Crystal; Space group; System; Theory; Remark; Bulk modulus [GPa]
Ni2CuAl; P4/mmm; -; r²SCAN; -; 187
InSeBr; P63mc; -; r2SCAN+D3(BJ); doubtful: the cell is unstable against strain in DFT; 25
Heusler TiFe2Sn; Fm-3m; -; SG4; -; 206
TaCrIrNi; Pmmm; -; PET-OMat-S (machine-learned potential); -; 219
monoclinic Ta₂Mo₃; C2/m; -; MACE-MPA-0 (machine-learned potential); -; 290
tetragonal BaAuP; I-4m2; on the lattice of SrAuP; PET-OMat-S (machine-learned potential); -; 87
tetragonal ordered Cd₀.₂₅Zn₀.₇₅S; P-4m2; -; MACE-MPA-0 (machine-learned potential); -; 65
tetragonal Rh₄CuZnGa₂; I4mm; -; PET-MAD-S 1.6 (machine-learned potential); -; 187